Compound; System; Theory; Remark; Result
TiN(111), with a full layer of O in the places of the next N, and H on one O in three; "reaction O-H* + Mo(NtBu)2(NMe2)2 → O-Mo(NtBu)2(NMe2)* + HNMe2 (with further changes of bonds; Mo(NtBu)2(NMe2)2 = bis(tert-butylimido)bis(dimethylamido)molybdenum), 1.62 nm² cell"; RPBE//r2SCAN+rVV10; "not checked against measurements; a structure isn't fully relaxed; other bonds change too"; "ΔE_r for forming the adsorbed products from the non-interacting reactants 0.36 eV; byproduct desorption energy, E_des -0.60 eV"
amorphous HfO2 with 6.7 OH/nm²; "reaction OctPO3H2* → OctPO3H2 at a full inhibitor layer of octylphosphonic acid (bound by OctPO3H2 + OH* → PC8H17O3* + H* + H2O; 5.0 per nm²), 1.19 nm² supercell"; rev-vdW-DF2//r2SCAN+rVV10; "r2SCAN+rVV10 missed its lab check on layers' densities and losses; one patch of a glass that a learned potential made"; overall reaction energy to the desorbed, non-interacting products 2.03 eV
dried non-crystalline SiO2 featuring exposed, strained Si sites and free OH groups at an areal density of 1.4 nm⁻²; "reaction Hf(MeCp)2Me(OMe) → Hf(MeCp)2(OMe)* + Me* (opening one of the surface's Si-O bonds; Hf(MeCp)2Me(OMe) = methoxo(methyl)bis(methylcyclopentadienyl)hafnium), 1.45 nm² supercell"; ωB97M-V//r2SCAN+rVV10; "not checked against measurements; one patch of a glass that a learned potential made; the slab has a lower form"; ΔE_r for forming the adsorbed products from the non-interacting reactants, with the surface annealed -3.55 eV
clean (0001) facet of Ru; "reaction Rh(acac)3 → C15H20O6Rh* + H* (by C-H scission; Rh(acac)3 = tris(acetylacetonato)rhodium), 1.57 nm² supercell"; RPBE//r2SCAN+rVV10; not checked against measurements; ΔE_r for forming the adsorbed products from the non-interacting reactants, with the surface annealed 0.81 eV